Computed values

α-H2O4U was studied in r2SCAN+rVV10, where its u_rms(U) along a at 298 K equals 0.068 Å, its rms displacement of U along the b axis at 298 K equals 0.080 Å, its rms vibrational amplitude of uranium in the c direction at 298 K equals 0.075 Å, its u_rms(O) along a at 298 K equals 0.104 Å, its rms displacement of O along the b axis at 298 K equals 0.096 Å and its rms vibrational amplitude of oxygen in the c direction at 298 K equals 0.111 Å.

Within HSE06+SOC, holes in stannite Cu2HgSiTe4 is found to have a maximum S²σ/τ at 300 K of 5.2 ×10¹⁰ W/(m K² s), a maximum S²σ/τ at 600 K of 19 ×10¹⁰ W/(m K² s) and a maximum S²σ/τ at 900 K of 38 ×10¹⁰ W/(m K² s).